rev-vdW-DF2 gives the band of the bend of OH bonded to Si (mixed with the Si-O stretch of OH bonded to Si; motion of the slab's own bonds; the 3rd highest in wavenumber of 3 such; one mode per cell) at the reacting site after the step O-Ru(C5H5)(CO)2* + H2O → O-Ru(OH)(CO)2* + CpH (earlier: RuCpEt(CO)2 binds at O-H and loses Et as C2H6) on hydroxylated (101) face of α-cristobalite SiO2 with 4.9 OH nm⁻² present as single silanols (cell covering 1.6 square nanometres) (remark: such values missed their lab check in r2SCAN+rVV10; the product may have lower forms) a harmonic wavenumber of 970 cm-1.